TPSS gives Al2Te3 [I41md] an energy at which optical absorption first reaches 10 per micrometre of 2.978 eV, a reflectance at 589 nm of 24.52 %, an index of refraction n for 589 nm light of 2.962, an extinction coefficient at 589 nm of 0.012, an index of refraction n for 193 nm light of 1.428 and an extinction coefficient at 193 nm of 2.193.
sX-LDA predicts that AlSb [P4$_2$/mnm] has an energy at which optical absorption first reaches 10 per micrometre of 2.450 eV, a reflectance at 589 nm of 34.80 %, an index of refraction n for 589 nm light of 3.873, an extinction coefficient at 589 nm of 0.122, an index of refraction n for 193 nm light of 0.773 and an extinction coefficient at 193 nm of 2.388. As measured, AlSb (F-43m) has a refractive index of 3.2 (298 K).
mBEEF predicts that ordered Cd$_{0.5}$Hg$_{0.5}$O [P2$_1$/c] (2:2 superlattice) has an energy at which optical absorption first reaches 10 per micrometre of 2.218 eV, a reflectance at 589 nm of 21.29 %, an index of refraction n for 589 nm light of 2.626, an extinction coefficient at 589 nm of 0.444, an index of refraction n for 193 nm light of 1.749 and an extinction coefficient at 193 nm of 1.164.
DFT (PBEsol) predicts that Pb$_3$SnS$_2$Te$_2$ [Cm] has an energy at which optical absorption first reaches 10 per micrometre of 1.014 eV, a reflectance at 589 nm of 62.45 %, an index of refraction n for 589 nm light of 5.734, an extinction coefficient at 589 nm of 3.968, an index of refraction n for 193 nm light of 1.095 and an extinction coefficient at 193 nm of 1.690.
evGW0@r²SCAN gives cubic LaAlO$_3$ [Pm$\bar{3}$m] (remark: doubtful: the result may have an error that comes from the set-up or the analysis) an energy at which optical absorption first reaches 10 per micrometre of 6.347 eV, an index of refraction n for 193 nm light of 2.720 and an extinction coefficient at 193 nm of 0.201. Experiment gives LaAlO3 (phase not stated) a refractive index of 4.98 (at 299792 nm, at 1 THz).
mTASK predicts that ordered Cs$_{0.5}$Rb$_{0.5}$CN [Pm] (1:1 superlattice) has an energy at which optical absorption first reaches 10 per micrometre of 8.107 eV, a reflectance at 589 nm of 3.713 %, an index of refraction n for 589 nm light of 1.477, an extinction coefficient at 589 nm of 0.000, an index of refraction n for 193 nm light of 1.612 and an extinction coefficient at 193 nm of 0.000.
BEEF-vdW predicts that chalcopyrite CuGaS$_2$ [I$\bar{4}$2d] has an energy at which optical absorption first reaches 10 per micrometre of 2.004 eV, a reflectance at 589 nm of 31.80 %, an index of refraction n for 589 nm light of 3.438, an extinction coefficient at 589 nm of 0.683, an index of refraction n for 193 nm light of 2.110 and an extinction coefficient at 193 nm of 1.860. Experiment gives CuGaS2 (I-42d) a refractive index of 2.67 (chalcopyrite).
SOGGA11-X gives CuHg$_2$BSe$_2$S$_2$ [C2] (1:1 superlattice) (remark: doubtful: the result may have an error that comes from the set-up or the analysis) an energy at which optical absorption first reaches 10 per micrometre of 2.816 eV.
HSEsol gives Mg2C3 [C2/m] an energy at which optical absorption first reaches 10 per micrometre of 3.489 eV, a reflectance at 589 nm of 22.99 %, an index of refraction n for 589 nm light of 2.842, an extinction coefficient at 589 nm of 0.000, an index of refraction n for 193 nm light of 1.359 and an extinction coefficient at 193 nm of 1.430.
MGGAC predicts that B$_2$AsP [P$\bar{4}$m2] (2:2 superlattice) has an energy at which optical absorption first reaches 10 per micrometre of 4.131 eV, a reflectance at 589 nm of 24.55 %, an index of refraction n for 589 nm light of 2.964, an extinction coefficient at 589 nm of 0.002, an index of refraction n for 193 nm light of 5.051 and an extinction coefficient at 193 nm of 2.958.
r2SCAN meta-GGA gives Cu2ScAlO4 [R-3m] (1 + 1 superlattice) an energy at which optical absorption first reaches 10 per micrometre of 2.584 eV, a reflectance at 589 nm of 19.45 %, an index of refraction n for 589 nm light of 2.578, an extinction coefficient at 589 nm of 0.000, an index of refraction n for 193 nm light of 1.790 and an extinction coefficient at 193 nm of 0.836.
DFT (PBEsol) gives BiSbNb2O8 [Cm] (2 + 2 superlattice) an energy at which optical absorption first reaches 10 per micrometre of 3.159 eV, a reflectance at 589 nm of 23.65 %, an index of refraction n for 589 nm light of 2.893, an extinction coefficient at 589 nm of 0.003, an index of refraction n for 193 nm light of 1.706 and an extinction coefficient at 193 nm of 1.804.
HSE06 hybrid DFT gives chalcopyrite CuAlS$_2$ an energy at which optical absorption first reaches 10 per micrometre of 4.345 eV, a reflectance at 589 nm of 16.68 %, an index of refraction n for 589 nm light of 2.381, an extinction coefficient at 589 nm of 0.000, an index of refraction n for 193 nm light of 2.418 and an extinction coefficient at 193 nm of 1.130. In the lab, it shows a refractive index of 2.4 (chalcopyrite).
GW (G0W0 from PBEsol) gives ordered Mg$_{0.75}$Zn$_{0.25}$Se$_{0.5}$S$_{0.5}$ [Pm] (2:2 superlattice) an energy at which optical absorption first reaches 10 per micrometre of 4.777 eV, a reflectance at 589 nm of 13.30 %, an index of refraction n for 589 nm light of 2.148, an extinction coefficient at 589 nm of 0.000, an index of refraction n for 193 nm light of 2.981 and an extinction coefficient at 193 nm of 1.143.
PBEsol+D3(BJ) gives AlAs [P4$_2$/mnm] an energy at which optical absorption first reaches 10 per micrometre of 2.627 eV, a reflectance at 589 nm of 32.76 %, an index of refraction n for 589 nm light of 3.677, an extinction coefficient at 589 nm of 0.035, an index of refraction n for 193 nm light of 1.205 and an extinction coefficient at 193 nm of 2.713. Experiment gives AlAs (F-43m) a refractive index of 2.95 (at 850 nm).
DFT (PBEsol) gives CaBiSbO$_4$ [C2/m] (2:2 superlattice) an energy at which optical absorption first reaches 10 per micrometre of 3.247 eV, a reflectance at 589 nm of 19.63 %, an index of refraction n for 589 nm light of 2.591, an extinction coefficient at 589 nm of 0.030, an index of refraction n for 193 nm light of 2.076 and an extinction coefficient at 193 nm of 1.634.
r2SCAN meta-GGA predicts that AlGaS$_2$Te [Pmm2] (2:2 superlattice) has an energy at which optical absorption first reaches 10 per micrometre of 3.044 eV, a reflectance at 589 nm of 20.63 %, an index of refraction n for 589 nm light of 2.664, an extinction coefficient at 589 nm of 0.000, an index of refraction n for 193 nm light of 2.229 and an extinction coefficient at 193 nm of 2.003.
r2SCAN meta-GGA gives ordered Sr$_{0.5}$Ca$_{0.5}$TiO$_3$ [P4/mmm] (1:1 superlattice) an energy at which optical absorption first reaches 10 per micrometre of 3.127 eV, a reflectance at 589 nm of 18.69 %, an index of refraction n for 589 nm light of 2.523, an extinction coefficient at 589 nm of 0.000 and an index of refraction n for 193 nm light of 1.688.
evGW0@r²SCAN predicts that GeS$_2$ [P4$_2$/nmc] has an energy at which optical absorption first reaches 10 per micrometre of 4.920 eV, a reflectance at 589 nm of 16.95 %, an index of refraction n for 589 nm light of 2.400, an extinction coefficient at 589 nm of 0.000, an index of refraction n for 193 nm light of 3.528 and an extinction coefficient at 193 nm of 1.289. Experiment gives GeS2 (amorphous) a refractive index of 2.2 (at 589 nm).
rev-vdW-DF2 predicts that ordered GeSe$_{0.5}$Te$_{0.5}$ [Pm] has an energy at which optical absorption first reaches 10 per micrometre of 0.882 eV, a reflectance at 589 nm of 52.76 %, an index of refraction n for 589 nm light of 5.141, an extinction coefficient at 589 nm of 2.413, an index of refraction n for 193 nm light of 0.965 and an extinction coefficient at 193 nm of 1.916.
r²SCANh gives ordered Sc$_{0.5}$Ga$_{0.5}$N [Pmc2$_1$] an energy at which optical absorption first reaches 10 per micrometre of 4.636 eV, a reflectance at 589 nm of 18.66 %, an index of refraction n for 589 nm light of 2.521, an extinction coefficient at 589 nm of 0.000, an index of refraction n for 193 nm light of 3.238 and an extinction coefficient at 193 nm of 2.179.
DFT (PBEsol) gives ordered BaZn$_{0.5}$Hg$_{0.5}$O$_2$ [P2/m] (1:1 superlattice) an energy at which optical absorption first reaches 10 per micrometre of 3.239 eV, a reflectance at 589 nm of 12.63 %, an index of refraction n for 589 nm light of 2.103, an extinction coefficient at 589 nm of 0.000, an index of refraction n for 193 nm light of 1.820 and an extinction coefficient at 193 nm of 0.911.
DD-RSH-CAM gives SrPbH2O2ClBr [P3m1] (1 + 1 superlattice) an energy at which optical absorption first reaches 10 per micrometre of 6.505 eV, a reflectance at 589 nm of 8.030 %, an index of refraction n for 589 nm light of 1.791, an extinction coefficient at 589 nm of 0.000, an index of refraction n for 193 nm light of 2.548 and an extinction coefficient at 193 nm of 0.049.
DD-RSH-CAM gives Zr$_2$HfGeO$_8$ [I$\bar{4}$] (1:1 superlattice) an energy at which optical absorption first reaches 10 per micrometre of 7.320 eV, a reflectance at 589 nm of 11.15 %, an index of refraction n for 589 nm light of 2.002, an extinction coefficient at 589 nm of 0.000, an index of refraction n for 193 nm light of 2.358 and an extinction coefficient at 193 nm of 0.000.
rSCAN gives PbSe$_2$ [Pnnm] an energy at which optical absorption first reaches 10 per micrometre of 0.992 eV, a reflectance at 589 nm of 31.47 %, an index of refraction n for 589 nm light of 3.303, an extinction coefficient at 589 nm of 0.874, an index of refraction n for 193 nm light of 1.395 and an extinction coefficient at 193 nm of 2.145.
DFT (PBEsol) gives ordered Rb$_{0.5}$K$_{0.5}$O [C2/m] (2:2 superlattice) an energy at which optical absorption first reaches 10 per micrometre of 3.270 eV, a reflectance at 589 nm of 8.200 %, an index of refraction n for 589 nm light of 1.802, an extinction coefficient at 589 nm of 0.000, an index of refraction n for 193 nm light of 1.863 and an extinction coefficient at 193 nm of 0.405.
HSE06 hybrid DFT gives tetragonal scheelite BiVO$_4$ an energy at which optical absorption first reaches 10 per micrometre of 3.365 eV, a reflectance at 589 nm of 19.73 %, an index of refraction n for 589 nm light of 2.599, an extinction coefficient at 589 nm of 0.000, an index of refraction n for 193 nm light of 2.628 and an extinction coefficient at 193 nm of 1.321. Experimentally, BiVO4 (phase not stated) has a refractive index of 2.45 (at 670 nm, mean index).
DFT (PBEsol) gives CuBSeS [I212121] (1 + 1 superlattice) an energy at which optical absorption first reaches 10 per micrometre of 2.658 eV, a reflectance at 589 nm of 32.46 %, an index of refraction n for 589 nm light of 3.647, an extinction coefficient at 589 nm of 0.063, an index of refraction n for 193 nm light of 2.700 and an extinction coefficient at 193 nm of 1.879.
r2SCAN meta-GGA predicts that CeS$_2$ [Fm$\bar{3}$m] has an energy at which optical absorption first reaches 10 per micrometre of 1.260 eV, a reflectance at 589 nm of 34.56 %, an index of refraction n for 589 nm light of 2.810, an extinction coefficient at 589 nm of 1.631, an index of refraction n for 193 nm light of 2.747 and an extinction coefficient at 193 nm of 1.556.
DFT (PBEsol) gives ordered CdS$_{0.5}$Se$_{0.25}$Te$_{0.25}$ [I$\bar{4}$] an energy at which optical absorption first reaches 10 per micrometre of 2.334 eV, a reflectance at 589 nm of 25.10 %, an index of refraction n for 589 nm light of 2.952, an extinction coefficient at 589 nm of 0.382, an index of refraction n for 193 nm light of 2.045 and an extinction coefficient at 193 nm of 1.822.
TPSS gives LaGaTeSe [Pm] (2 + 2 superlattice) an energy at which optical absorption first reaches 10 per micrometre of 1.804 eV, a reflectance at 589 nm of 47.39 %, an index of refraction n for 589 nm light of 5.029, an extinction coefficient at 589 nm of 1.376, an index of refraction n for 193 nm light of 1.035 and an extinction coefficient at 193 nm of 2.262.
HSE06 hybrid DFT predicts that LaYAl$_2$O$_6$ [P4/mmm] (2:2 superlattice) has an energy at which optical absorption first reaches 10 per micrometre of 6.521 eV, a reflectance at 589 nm of 10.86 %, an index of refraction n for 589 nm light of 1.983, an extinction coefficient at 589 nm of 0.000, an index of refraction n for 193 nm light of 2.559 and an extinction coefficient at 193 nm of 0.136.